[B3LYP-D4/C-PCM] first intermediate in the aqueous cleavage of the Si-Ge bond of SiH(GeH3)2-GeH3 (a cluster model of SiGe) by F⁻ with NH4⁺, 3 further explicit waters, etchant at 1 mol/L, its parts already together, associative path; at this point: adduct: d(Si–Ge) for the bond to the leaving group = 2.395 Å, internuclear separation R(Si–F) of the new bond = 1.859 Å, ∠(new ligand–central atom–leaving group) = 91 deg